DFT results

Calculations on the C-Hf pair (CSi–HfSi) in beta-Si3N4 (net magnetization 0 μB (q = 0), 1 μB (q = -1)) with HSE06 hybrid DFT yield a transition level ε(0/−) measured from the VBM of 3.50 eV and a transition level ε(0/−) measured down from the CBM of 2.27 eV.
Calculations on Re on Y's site in YAl3N4 in Cm (an ordered alloy) with DD-RSH-CAM (remark: spin-orbit coupling matters here, and is left out; less sure for a partly filled d or f shell) yield a transition level ε(3+/2+) measured from the VBM of 1.36 eV, a transition level ε(3+/2+) measured down from the CBM of 2.90 eV, a transition level ε(2+/+) measured from the VBM of 2.36 eV, a transition level ε(2+/+) measured down from the CBM of 1.90 eV, a transition level ε(+/0) measured from the VBM of 3.24 eV and a transition level ε(+/0) measured down from the CBM of 1.02 eV.
Calculations on the Te-vacancy pair (TeAs–VGa) in cubic GaAs (most favourable atomic arrangement for each defect charge) with HSE06 hybrid DFT yield a transition level ε(−/2−) measured from the VBM of 0.50 eV, a pressure coefficient of the (-1/-2) transition level relative to the valence band maximum of -11 meV/GPa and a pressure dependence of the (-1/-2) level depth below EC, d(EC − ET)/dP of 128 meV/GPa.
With HSE06 hybrid DFT, we obtain for the Pt-Sn pair (PtSi–SnSi) in c-Si (most favourable atomic arrangement for each defect charge) (remark: the spin is unsure) a transition level ε(0/−) measured from the VBM of 1.00 eV, a pressure coefficient of the (0/-1) transition level relative to the valence band maximum of 5 meV/GPa and a pressure dependence of the (0/-1) level depth below EC, d(EC − ET)/dP of -22 meV/GPa.